{"compound": "B3 aluminium antimonide", "system": "+1.5% uniaxial strain along [111]", "method": "PBE+D3(BJ)", "hole conductivity effective mass (directional harmonic mean) [m0]": 0.180, "experimental value": "unstrained AlSb (F-43m): hole mass 0.4 m_e (mean value)"}